DFT results

Compound; System; Theory; Remark; Result
SiCl3 adsorbed on Ru(0001); -; optB88-vdW//rev-vdW-DF2; the same calculation in rev-vdW-DF2 missed its lab check; E_f [HCl(g)/SiH₄(g)/H₂(g) reference] -4.48 eV
4H-carborundum; P-F pair (P_{Si}–F_{C}), 4H phase, charge state +2, on the C site coordinated by 4 Si at 1.89 Å and the Si site coordinated by 4 C at 1.89 to 1.90 Å; DFT-r2SCAN; such values missed their lab check; "defect-induced change in the 1s binding energy of one carbon atom 3.1 Å from the center of the defect (initial-state model, relative to the perfect crystal) 1.12 eV; defect-induced change in the 1s binding energy of one carbon atom 3.3 Å from the center of the defect (initial-state model, relative to the perfect crystal) 1.13 eV; defect-induced change in the 2p binding energy of one silicon atom 3.4 Å from the center of the defect (initial-state model, relative to the perfect crystal) 0.78 eV; mean C 1s BE shift vs. defect-free bulk in the initial-state approximation (2 atoms 3.7 Å from the defect centre, lower-valued of 2 groups at this distance) 0.73 eV; initial-state C 1s core-level shift (CLS, binding-energy scale) from pristine bulk for one atom in the shell 3.7 Å from the defect center, higher in value of the shell's 2 site classes 1.12 eV; defect-induced change in the 2p binding energy of one silicon atom 4.0 Å from the center of the defect (initial-state model, relative to the perfect crystal) 0.59 eV"
the gas-phase dissociative electron attachment e⁻ + InH(NH2) → InH + NH2⁻; -; B2GP-PLYP-D3(BJ)//ωB97X-D3(BJ); not checked against measurements; reaction threshold energy from thermochemistry at 0 K 0.97 eV
an isolated pair of neutral Se and Te atoms; lowest electronic state found, the interaction energy over the bare nuclei's repulsion; scalar-relativistic r2SCAN; not checked against measurements; "screening function of the repulsive pair potential at 0.3 Å 0.123; screening function of the repulsive pair potential at 0.35 Å 0.0977; screening function of the repulsive pair potential at 0.4 Å 0.0785; screening function of the repulsive pair potential at 0.45 Å 0.0622; screening function of the repulsive pair potential at 0.5 Å 0.0501; screening function of the repulsive pair potential at 0.6 Å 0.0342"